{"compound": "GaVO4", "space_group": "Cmcm", "system": "-0.75% uniaxial strain along [100]", "method": "HSE06", "unit cell dimension a [Å]": 5.526, "b [Å]": 8.270, "cell parameter along the c axis [Å]": 6.069, "ρ [g/cc]": 4.422, "mean NN distance [Å]": 1.740, "shortest center-to-vertex distance in the O coordination polyhedron [Å]": 1.640}
{"compound": "Ti-Mn-Co-Sn compound TiMnCoSn", "space_group": "F-43m", "method": "r²SCAN", "unit cell dimension a [Å]": 6.023, "ρ [g/cc]": 8.525, "mean NN distance [Å]": 2.608}
{"compound": "Ag6PNbS8", "space_group": "P-4m2", "method": "HSE06", "unit cell dimension a [Å]": 8.869, "cell parameter along the c axis [Å]": 6.285, "ρ [g/cc]": 3.452, "mean NN distance [Å]": 2.324}
{"compound": "Pd2Zn3", "space_group": "P-3m1", "system": "+1% biaxial strain in the (0001) plane", "method": "r²SCAN", "unit cell dimension a [Å]": 4.266, "cell parameter along the c axis [Å]": 5.112, "ρ [g/cc]": 8.429, "mean NN distance [Å]": 2.531, "shortest center-to-vertex distance in the Zn coordination polyhedron [Å]": 2.517, "longest Zn–neighbour distance in the first coordination sphere [Å]": 3.047}